DFT results

crystal; space group; functional; r2SCAN band gap with spin-orbit coupling [eV]
C₁₅H₁₇N₅O₂; P1̄; r2SCAN + SOC; 3.77
LiHfNiAl; F4̄3m; r2SCAN + SOC; 0.83
RbKGeI4; I4mm; r2SCAN + SOC; 0.83
NaCaAs; F4̄3m; r2SCAN + SOC; 2.10